Calculated properties

| crystal | method | remark | result |
|---|---|---|---|
| Cmcm Gd3NbO7(100) on Fd-3m Si(110), fit 2 | r2SCAN+rVV10 with HSE06 band edges | 4f levels left out | band offset VBM(Gd$_{3}$NbO$_{7}$) − VBM(Si) -3.19 eV; band offset CBM(Gd$_{3}$NbO$_{7}$) − CBM(Si) -0.0487 eV |
| zinc-blende BeTe(100) on top of tetragonal Sr$_{2}$TiO$_{4}$(001), lattice match 2 | r2SCAN+rVV10 with HSE06 band edges | - | band offset VBM(BeTe) − VBM(Sr$_{2}$TiO$_{4}$) 3.12 eV; band offset CBM(BeTe) − CBM(Sr$_{2}$TiO$_{4}$) 1.97 eV |
| rhombohedral GeSb$_{2}$Te$_{4}$(0001) on top of hexagonal ZnS(0001)A [4H polytype] | r2SCAN+rVV10 with HSE06 band edges | - | band offset VBM(GeSb$_{2}$Te$_{4}$) − VBM(ZnS) 2.06 eV; band offset CBM(GeSb$_{2}$Te$_{4}$) − CBM(ZnS) -1.15 eV |
| hexagonal MnAs(10$\bar{1}$0) on top of tetragonal CuInS$_{2}$(110) | r2SCAN+rVV10 | this method failed a lab check: work of separation | work per unit area to separate the interface into two free surfaces 0.956 J/m^2 |
| cubic InP(111)A on top of orthorhombic PbBr$_{2}$(001), lattice match 2 | r2SCAN+rVV10 with HSE06 band edges | - | band offset VBM(InP) − VBM(PbBr$_{2}$) 1.62 eV; band offset CBM(InP) − CBM(PbBr$_{2}$) -0.506 eV |
| orthorhombic Co$_{2}$Si(100) on top of cubic C(100) | r2SCAN+rVV10 with HSE06 band edges | this method failed a lab check: a barrier's change between two metals on one substrate | electron barrier height 4.40 eV; hole barrier height 0.904 eV |
| Sr on GaSb(110) | r2SCAN with HSE06 band edges | this method failed a lab check: a barrier's change between two contacts on one III–V crystal; this method failed a lab check: a barrier's change between two nitrides or other such compounds on Si or Ge | electron barrier height 0.436 eV; hole barrier height 0.102 eV |
| orthorhombic NbB(010) on top of orthorhombic Ca$_{2}$SnO$_{4}$(010), lattice match 4 | r2SCAN+rVV10 with HSE06 band edges | this method failed a lab check: a barrier's change between two metals on one substrate | electron barrier height 0.402 eV; hole barrier height 4.07 eV |
| AlP/AlAs heterojunction on GaAs$_{0.375}$P$_{0.625}$(001) | HSE06 + SOC | - | band offset CBM(AlAs) − CBM(AlP) 0.214 eV; band offset VBM(AlP) − VBM(AlAs) -0.608 eV; theoretical band gap E$_{g}$ of AlP 2.15 eV; theoretical band gap E$_{g}$ of AlAs 1.76 eV |
| Fm-3m Au(100) on P4mm BaTiO3(100) | r2SCAN+rVV10 | - | shortest film–substrate distance 2.51 Å; interface dipole potential 0.825 eV |
| monolayer GaTe/Pt(111) interface | r2SCAN+rVV10 with HSE06 band edges | this method failed a lab check: a barrier's change between two contacts, against spectra | electron barrier height 0.946 eV; hole barrier height 1.18 eV |
| tetragonal HfO$_{2}$(001) on top of tetragonal Cu$_{2}$CdSnS$_{4}$(001) | r2SCAN+rVV10 | - | work per unit area to separate the interface into two free surfaces 0.346 J/m^2; shortest film–substrate distance 2.15 Å; interface dipole potential -0.342 eV |